Computed values

We ran r2SCAN+rVV10 on Hf12Ta2CdGa4C8Bi4 (P2/m, #10) and found that its formation energy per atom is -0.7 eV per atom.

When MnW6O12(21-31) surface (R-3, #148) is calculated with DFT (r2SCAN), the E_surf is 1.6 J m-2.

When the (0001) surface of Ca3Hf5Zr2N10 (R-3m) is calculated with DFT (r2SCAN), the E_surf is 1.9 J m-2.

We ran DFT-PBEsol on YGe (Pnma, #62) and found that its B0 is 88 GPa.